{"compound": "Ti2TaAl9", "space_group": "Fmmm", "system": "neutral H interstitial, 36-atom cell", "method": "r2SCAN meta-GGA", "largest shift of a host atom [Å]": 0.066}
{"compound": "InZrSc", "space_group": "I4mm", "method": "r²SCAN+D3(BJ)", "density of states within about 0.2 eV of the Fermi level [states/eV per atom]": 0.650, "mean Fermi velocity [10⁵ m/s]": 3.678}
{"compound": "PdGeS3", "system": "sheet", "method": "DFT (PBEsol)", "remark": "doubtful: this method may have relaxed the cell to another structure than the given one", "electron affinity [eV]": 4.59}
{"compound": "Sn8Ge3Si5", "space_group": "Pm", "system": "In-for-Sn substitution (In_Sn) (site 7 of 8), 1 in 16", "method": "HSE06 hybrid DFT", "remark": "doubtful: it includes the strain energy of another functional's geometry", "substitution energy [eV]": 0.15}
{"compound": "InCu4Tb", "space_group": "F-43m", "method": "r2SCAN meta-GGA", "density of states within about 0.4 eV of the Fermi level [states/eV per atom]": 0.280, "spin polarisation near the Fermi level [%]": -41.07, "largest spin moment on one atom [μB]": 6.002}
{"compound": "AgBO2", "space_group": "C2/c", "method": "MACE-MPA-0 (machine-learned potential)", "formation energy [eV per atom]": -1.62}
{"compound": "GdScO3", "space_group": "P21/m", "method": "DFT (PBEsol)", "remark": "doubtful", "electron effective mass [electron masses]": 8.55}
{"compound": "(11-20)-oriented ZnAg2La surface", "space_group": "R-3m", "system": "6.9 Å film", "method": "HSE12+SOC", "remark": "doubtful: it includes the strain energy of another functional's geometry", "surface energy [J/m²]": 0.91}
{"compound": "Cr4MnMgSe8", "space_group": "I-4m2", "system": "Ti-for-Cr substitution (Ti_Cr), 1 in 8", "method": "PBEsol+DMFT", "largest lasting moment of a d shell in the paramagnet [μB]": 4.752, "largest instantaneous moment of a d shell [μB]": 4.780}
{"compound": "KP2BiS6", "space_group": "P21", "system": "Br-for-S substitution (Br_S) (site 2 of 6), 1 in 24", "method": "MS-PBEl", "calculated gap between filled and empty levels [eV]": 0.854}
{"compound": "Ag3BiSe4", "space_group": "I-42m", "system": "Hg substituting for Ag (site 1 of 2), 1 in 12", "method": "r2SCAN meta-GGA", "density of states within about 0.4 eV of the Fermi level [states/eV per atom]": 0.522}
{"compound": "Ag2F5", "space_group": "C2/c", "method": "r2SCAN meta-GGA", "remark": "doubtful: it relaxed to a cell whose proportions differ from the given one's by over 8%", "formation energy [eV per atom]": -1.20}